With RPBE, we obtain for Sn at the (10-13)[1-210] symmetric tilt grain boundary in hcp Ru (1.5 solute atoms per nm²) (remark: the same calculation in r2SCAN missed its lab check) a segregation energy at the most favorable segregation site, referenced to the lowest-energy bulk Ru site (negative means segregation is favorable) of -0.78 eV.

With DFT-PBEsol, we obtain for interfacial diffusion of Sb at the Ru(0001)/TiN(111) coincidence interface with Ti-terminated TiN (near-coincidence 16:13 cell, rotated through 13.9°, TiN layer under 0.3% and 0.3% in-plane strain) (remark: the same calculation in r2SCAN missed its lab check; an idealized interface) an E_segr vs the solute in its ground-state site in bulk Ru (<0 = bound) of -0.96 eV.